Simulation summary

[r²SCAN+rVV10] B/P co-doped amorphous silica (3 B and 2 P per 14 Si, Si₂₈B₆P₄O₇₅ supercell), reaction Si-O + HCl → Si-Cl + H-O of one molecule with one Si-O bond, at one 1.6 Å bond picked as typical, with the attacked Si bonded to 4 O, and the leaving O to 2 Si at an angle of 138° to the bond, before the molecule comes (remark: the glass is a bond-switching model): QTAIM charge of the attacked Si center = 3.26 e, net atomic charge of the leaving O from Bader analysis = -1.63 e
[rev-vdW-DF2] H₂S-covered zinc-blende ZnS(110) (one molecule per topmost Zn, degree of dissociation into SH and H equal to 1/3), band of the bend of SH bonded to Hf and Zn (the 4th highest in wavenumber of 4 such; one mode per cell) at the reacting site after the step S-H* + HfCl4 → S-HfCl3* + HCl, 1.2 nm² cell (remark: the product may have lower forms; less sure, as it couples to atoms that were held): vibrational frequency in the harmonic approximation = 379 1/cm
[ωB97M-V/C-PCM//B3LYP-D4] breaking of the silicon–oxygen bond of Si(OSiH₃)₃-OSiH₃, a cluster mimicking SiO₂, by the F⁻ anion with the NH₄⁺ cation in water, 3 further explicit waters, etchant at 1 mol/L, its parts already together, associative path (remark: this method missed its lab check): activation free energy at 25 °C (largest rise from the reactants or any earlier minimum) = 83.5 kJ/mol, log10 of the pseudo-first-order Eyring rate constant per bond in s⁻¹ at 25 °C and 1 mol/L preassociated etchant = -1.8
[DFT-HSE06] OH on S's site in free-standing monolayer MoSSe (Janus 2H) (remark: the spin is unsure; such sites, shapes and spins missed their lab check): net spin magnetic moment (q = -1) = 2 μB